Calculations on the P-Y pair (P(Ge)–Y(Ge)) in quartz-type GeO₂ (C1 geometry, q = 0) with PBEsol at r2SCAN's lattice yield an average distance between the defect P atom and 2 neighboring O atoms of 1.528 Å.